Computed values

formula  space group  system  theory  remark  electron work function [eV]  experiment
ZrS3  -  Cl_S defect (3-fold site) in a sheet, x_Cl = 4.17%  DFT-HSE06  doubtful: the k-mesh, or the interpolation on it, may be too coarse  5.9  -
TiTaW4 (100) surface  Cmmm  thickness t = 4.5 Å  DFT-HSE06  -  4.7  -
Cr2CoGe  F-43m  (110) surface, 6.0 Å film  DFT-r2SCAN  doubtful  4.2  -
Co2NiCu  I-4m2  (100) surface, 7.0 Å film  DFT-r2SCAN  -  4.6  -
Cu3Sn  P63/mmc  (11-20) surface, 13.7 Å film  r2SCAN+SOC  -  4.5  -
TiMoN (110) surface  I41md  thickness t = 5.9 Å  WC  -  3.2  -
CaZnGa3  I4mm  (100) surface, 8.3 Å film  DFT-PBEsol  -  4.0  -
InGa2N2As (010) surface  Imm2  thickness t = 7.3 Å  vdW-DF3-opt2  -  4.0  -
Ca2IrZn6 (0001) surface  P-3m1  thickness t = 6.0 Å  optPBE-vdW  -  4.3  -
Hf6Al2N (111) surface  Fm-3m  thickness t = 20.1 Å  r2SCAN+SOC  -  4.3  -
BaIrNiZn  R3m  (11-20) surface, 6.4 Å film  DFT-HSE06  doubtful: the cells may differ in a second way, such as a distortion that only some of them made, so their differences needn't come from the stated change  3.2  -
Mo2C  Pnnm  (010) surface, 7.8 Å film  DFT-PBEsol  -  3.8  Mo2C (phase not stated): work function = 4.74 eV